According to HSE06@PBE, trigonal ordered In$_{0.125}$Ga$_{0.875}$Se$_{0.875}$S$_{0.125}$ (No. 156) (at 1.5 GPa) has a theoretical band gap of 1.6 eV. According to PBEsol, CuAgGa4As2Te4 (C222) (at 2 GPa) has a theoretical band gap of 0.0 eV. According to r²SCAN, LaY5Sb6 (C2/m) has a theoretical band gap of 0.0 eV. At the HSE06 level, monoclinic Cd$_2$MgTe$_3$ (No. 9) (uniaxial strain ∥ [010]: +0.5%) shows a theoretical band gap of 2.1 eV. According to PBEsol+DMFT, hexagonal MoW$_2$S$_4$Se$_2$ (No. 187) has a theoretical band gap of 1.1 eV. According to LAK, trigonal Ni$_2$TiSi$_6$ (No. 164) has a theoretical band gap of 0.0 eV. At the PBEsol+DMFT level, BaLuFe2O5 (P4/mmm) shows a theoretical band gap of 0.0 eV. According to DD-RSH-CAM, tetragonal ordered AlP$_{0.5}$As$_{0.5}$ (No. 122) has a theoretical band gap of 2.2 eV. According to PBEsol, rhombohedral SnIn$_3$Ag$_8$ (No. 160) has a theoretical band gap of 0.0 eV. At the vdW-DF-cx level, rhombohedral CuInO (No. 166) shows a theoretical band gap of 0.0 eV. According to HSE06, trigonal Nb$_2$MnS$_4$Se$_2$ (No. 156) (↑↓↑↓ spin stacking of (10$\bar{1}$0) planes) has a theoretical band gap of 0.0 eV. At the HSE06 level, rhombohedral ordered Mg$_{0.4}$Zn$_{0.6}$S$_{0.2}$Se$_{0.8}$ (No. 160) shows a theoretical band gap of 2.7 eV. At the r2SCAN+D3(BJ) level, triclinic Pb$_4$H$_6$Cl$_{10}$Si$_4$ (No. 2) (uniaxial strain ∥ [100]: -3.6%) shows a theoretical band gap of 2.4 eV. At the HSE06 level, tetragonal Rb$_2$GeClBr$_5$ (No. 107) (under biaxial strain of +1.6% in the (001) plane) shows a theoretical band gap of 2.2 eV. According to LDA, rock-salt HgSe (Fm-3m) (started as I4/mmm) has a theoretical band gap of 0.0 eV. When HgSe (F-43m) is measured, the band gap is 0.0 eV (zero-gap material). According to TM, hexagonal CuPdLa$_2$Ge$_2$ (No. 187) has a theoretical band gap of 0.0 eV.